Simulation summary

Fr2SrCdAt6 [I4/m], (001) surface by r²SCAN+rVV10 → surface energy 0.21 J/m²
L10 FePd [P4/mmm], (201) surface by DFT-r2SCAN → surface energy 1.92 J/m²